•N≡Ga3 dangling bond with the N replaced by Se, near the interface of Al2O3 on Al0.25Ga0.75N(0001), distance from interface 2 1.2 Å, within Al0.25Ga0.75N, (000-1) N-face in contact with Al2O3 by HISS (remark: one site in one model; not checked against measurements) => passivation reaction energy (negative if exothermic) exchanging atoms with trigonal Se and N2 molecules (Fermi level at mid-gap of Al0.25Ga0.75N) -1.43 eV